bare Ru(0001), full inhibitor layer of (dimethylamino)dimethyl(octyl)silane (bound by SiMe2(nOct)(NMe2) → SiC12H28N* + ½ H2), 1.57 nm² cell, 1.9 molecules per nm²
functional: r²SCAN+rVV10
remark: a molecule has in effect broken
work function φ: 3.15 eV

bare Mo(110) surface, full inhibitor layer of hexanethiol (bound by HexSH → C6H13S* + ½ H2), 1.54 nm² supercell, coverage of 5.9 molecules/nm²
functional: r²SCAN+rVV10
work function φ: 2.61 eV